DFT results

According to GGA-PBEsol, the band of the Si-O stretch of OH bonded to Si (mixed with the antisymmetric Si-O stretch of O bonded to two Si; the lower in wavenumber of 2 such; 2 modes per cell) at the reacting site after the step O-H* + O-SiMe2(NMe2)* → (O)2SiMe2* + HNMe2 (earlier: SiMe2(NMe2)2 binds at O-H and loses NMe2 as HNMe2) on amorphous SiO₂ surface carrying 4.1 × 10¹⁴ OH/cm² (cell area 1.5 nm²) (remark: not checked against measurements; one small patch, and a learned potential made the glass; the product may have lower forms; rough, from few k-points) has an integrated IR absorption intensity per cell, summed over both in-plane polarisations of 300 km/mol.